DFT results

Within HSE06 hybrid DFT, ZrGaSe in P4/nmm (remark: doubtful: it includes the strain energy of another functional's geometry) is found to have a ΔHf of -1.08 eV atom⁻¹.
Within SevenNet-l3i5 (machine-learned potential), Ti6In2O in Fm-3m is found to have a ΔHf of -0.79 eV atom⁻¹.
K2SrZn2S4 in C2/m was studied in PBEsol+D3(BJ) (remark: doubtful: it includes the strain energy of another functional's geometry), where its ΔHf equals -1.43 eV atom⁻¹.
CaHf4Zn5 in P4/mmm was studied in r2SCAN-L (remark: doubtful: it includes the strain energy of another functional's geometry), where its ΔHf equals -0.19 eV atom⁻¹.
Within HSE06 hybrid DFT, Hf6MnAs2 in #189 (remark: doubtful: it includes the strain energy of another functional's geometry) is found to have a ΔHf of -0.54 eV atom⁻¹.
Within r2SCAN-L, Ta2RuSi2 in #12 (remark: doubtful: it includes the strain energy of another functional's geometry) is found to have a ΔHf of -0.47 eV atom⁻¹.
TiIrAl2 in #119 was studied in r2SCAN+SOC (remark: doubtful: it includes the strain energy of another functional's geometry), where its ΔHf equals -0.72 eV atom⁻¹.
Within DFT (PBEsol), BaIrO3 in #15 is found to have a ΔHf of -1.68 eV atom⁻¹.
Within r2SCAN+rVV10, Zr3Al2O in #213 is found to have a ΔHf of -1.36 eV atom⁻¹.
Within DFT-LDA, Ag7Cu2 in #2 (remark: doubtful: it includes the strain energy of another functional's geometry) is found to have a ΔHf of 0.10 eV atom⁻¹.
CaLa2ZrO6 in #148 was studied in r2SCAN+D3(BJ)-ATM (remark: doubtful: it includes the strain energy of another functional's geometry), where its ΔHf equals -3.66 eV atom⁻¹.
MgPt2Si2 in #12 was studied in r2SCAN+SOC, where its ΔHf equals -0.71 eV atom⁻¹.